Q: What does DFT (r2SCAN) give for BaIrP [#198]?
A: The density of states at the Fermi level is 0.28 per eV per atom.

Q: What does r2SCAN+rVV10 give for Y3ZnTe [#12]?
A: The number of electrons in occupied 5p states per Te atom is 4.5 and the DOS-weighted average of E − E_F over occupied Te 5p states is -4.31 eV.

Task: estimate the r2SCAN+rVV10 result for Tl3PaS4 [Cmmm].
Answer: energy above the convex hull 0.0 meV atom⁻¹, cohesive energy 4.32 eV atom⁻¹, ρ 7.17 g/cm3 and heat of formation with spin-orbit effects included -0.988 eV atom⁻¹

Task: estimate the r2SCAN+rVV10 result for Ca2PbHgCl8 [#10].
Answer: CBM effective mass 1.90 m0

Task: estimate the DFT (r2SCAN) result for Sr2SnSi [Amm2].
Answer: intensity reflection coefficient at 450 nm 42 %, intensity reflection coefficient at 550 nm 45 %, intensity reflection coefficient at 633 nm 39 % and intensity reflection coefficient at 650 nm 38 %

Task: estimate the DFT (r2SCAN) result for La2PtZn3Ge4 [P-4m2].
Answer: ε_1 at 633 nm -4.4 and imaginary permittivity ε″ at 633 nm 25

Q: What does DFT (r2SCAN) give for TaPtSi [#62]?
A: The formation enthalpy is -0.76 eV atom⁻¹.

Task: estimate the hybrid DFT (HSE06) result for SrBiVO5 [P-1].
Answer: computed direct band gap 4.19 eV, bandgap calculated with spin–orbit coupling (SOC) 3.91 eV and computed direct band gap with SOC 4.06 eV

Task: estimate the DFT (r2SCAN) result for SrCrOsO6 [#149].
Answer: computed energy gap 0.21 eV

Task: estimate the hybrid DFT (HSE06) result for Na4ZnU3N8 [R-3m].
Answer: computed energy gap 2.42 eV

Task: estimate the r2SCAN+rVV10 result for Na3Mn2CrTe6 [#12].
Answer: mean Bader atomic volume of sodium 10.1 Å³, mean Bader atomic volume of manganese 13.2 Å³, mean Bader atomic volume of chromium 12.2 Å³ and mean Bader atomic volume of tellurium 41.3 Å³

Task: estimate the r2SCAN+rVV10 result for Sn3P2Se6 [#147].
Answer: imaginary part of the interband dielectric function at 0.5 eV 0.01, imaginary part of the interband dielectric function at 0.75 eV 0.67, imaginary part of the interband dielectric function at 1 eV 6.0, imaginary part of the interband dielectric function at 1.25 eV 8.1, imaginary part of the interband dielectric function at 1.5 eV 9.6 and imaginary part of the interband dielectric function at 2 eV 9.5

Q: What does DFT (r2SCAN) give for LiEu2Ge3 [#58]?
A: The wavelength of the reflectance dip is 660 nm and the reflectivity at the dip wavelength is 39 %.

Task: estimate the r2SCAN shifted to the HSE06 gap result for Ca5As3F [#140].
Answer: refractive index in the long-wavelength limit 2.86, ε_∞ 8.15, RI at 589 nm 3.53, long-wavelength birefringence 0.107, optical anisotropy Δn (589 nm) 0.007 and photon energy at which the direct absorption coefficient reaches 1 μm⁻¹ 1.66 eV

Task: estimate the r2SCAN+rVV10 result for Tl2MnNpTe4 [#10].
Answer: magnetic moment per atom 1.00 μB per atom

Task: estimate the DFT (r2SCAN) result for Mo2Mn4Zn3C3 [#15].
Answer: ρλ along the worst axis 275 ×10⁻¹⁶ Ω m²

Task: estimate the r2SCAN+U result for Mg30NiFeO32 [#123].
Answer: shear modulus μ 131 GPa, elastic modulus (E) 311 GPa, Poisson's coefficient ν 0.19, ρ 3.77 g/cm3, bulk modulus (K) 168 GPa and A^U 0.12

Q: What does DFT (r2SCAN) give for ScMgZrTi [#99]?
A: The plasma energy is 2.44 eV, the v_F,rms is 2.62 ×10⁵ m/s, the electrical resistivity times electron MFP is 23.6 ×10⁻¹⁶ Ω m², the minimum plasma frequency is 1.94 eV, the largest principal value of ω_p is 2.66 eV and the ρλ along the most favorable axis is 19.4 ×10⁻¹⁶ Ω m².

Task: estimate the DFT (r2SCAN) result for La5V3O7Se6 [#59].
Answer: ρλ along the worst axis 909 ×10⁻¹⁶ Ω m² and current spin polarisation P 100 %

Q: What does DFT (r2SCAN) give for 119Sn Mössbauer spectroscopy of CoSn(SO4)2 [#2]?
A: The Sn isomer shift relative to CaSnO3 or SnO2 is 4.67 mm/s, the tin quadrupole splitting Δ is 0.62 mm/s, the V_zz(Sn) is -7.51 ×10²¹ V/m² and the Sn quadrupolar asymmetry parameter η_Q is 0.08.

Q: What does DFT (r2SCAN) give for BaIr2Cu [#160]?
A: The ρλ along the worst axis is 167 ×10⁻¹⁶ Ω m² and the current spin polarisation P is 11 %.

Q: What does r2SCAN+rVV10 shifted to the HSE06 gap give for NaAgGaCl5 [C2/c]?
A: The photon energy at which the direct absorption coefficient reaches 1 μm⁻¹ is 4.74 eV, the computed absorption threshold measured from the band-gap energy is 0.14 eV, the photon energy at which the direct absorption coefficient reaches 10 μm⁻¹ is 5.53 eV, the linear absorption coefficient (direct transitions, 589 nm) is 0.00 per μm and the photovoltaic efficiency limit of a 0.5 μm film from direct optical transitions is 0.0 %.

Task: estimate the r2SCAN+rVV10 result for C14H13CuN2O6P [#2].
Answer: number of electrons in occupied 2p states per C atom 2.7, occupied C 2p band center relative to the valence band maximum -5.26 eV, number of electrons in occupied 3p states per P atom 1.2, occupied P 3p band center relative to the valence band maximum -5.84 eV, number of electrons in occupied 2p states per O atom 4.9 and occupied O 2p band center relative to the valence band maximum -3.45 eV

Q: What does DFT (r2SCAN) give for Ni6IrZn2 [C2/m]?
A: The formation enthalpy is -0.03 eV atom⁻¹.